Simulation summary

Within PBE, O6 Pb2 Sn1 Zr1 in Fm3̄m is found to have a me* of 0.28 m_0.

O6 Sn1 Te2 in P2₁/c was studied in MACE-MPA-0 (machine-learned potential), where its bulk modulus equals 22 GPa.